Simulation summary

Sn on the Si site adjacent to an O interstitial in low quartz (SiO2) (charge -2, C1 symmetry, atom: the defect's O, with 2 Si and 1 Sn as neighbours) was studied in DFT-r2SCAN, where its Einstein frequency along the stiffest axis (all other atoms fixed) equals 690 cm-1, its Einstein-oscillator wavenumber ν̃_E for one atom vibrating along its second-stiffest axis in an otherwise rigid lattice equals 588 cm-1 and its single-atom vibrational frequency in the softest direction with all other atoms frozen equals 323 cm-1.
a single Mo atom adsorbed on a pseudomorphic Cu bilayer on Rh(111) was studied in r2SCAN+rVV10 (remark: this method missed its lab check on metal adatoms; the adatom is metastable, as it's lower once it enters or rearranges the surface; the program warned about an electronic state; functionals disagree on its spin; the slab's magnetism may be an artefact; the added element's arrangement is assumed), where its Ead, free-atom reference (negative for exothermic adsorption) equals -2.464 eV.
A Ga vacancy adjacent to interstitial H in monoclinic InGaZnO4 (space group P2/m) (Ga and Zn ordered in rows, charge -1, spin 1/2, about C1 symmetry, nucleus: Ga with 5 O at 1.86 to 2.18 Å, 1.89 Å from the atom with the most spin) was studied in r2SCAN on HSE06 geometries (remark: this charge is never the stable one), where its CQ(⁶⁹Ga) equals -10.3 MHz and its site spin magnetisation (Voronoi-cell integration) equals -0.010 electrons.
Within ωB97M-V//r2SCAN+rVV10, the reaction OH* + aniline → NHPh* + H2O (surface group's replacement) on hydroxylated α-Al2O3 substrate, (0001) face, bridging OH site density 15.3 nm⁻² (slab model with a 1.37 nm² lateral cell) (remark: not checked against measurements; the product isn't quite the equation's) is found to have an E(separated products) − E(separated reactants) of 2.67 eV, a reaction energy to the adsorbed product state, referenced to the separated reactants, before desorption of 1.43 eV and a desorption energy of the gaseous product of 1.24 eV.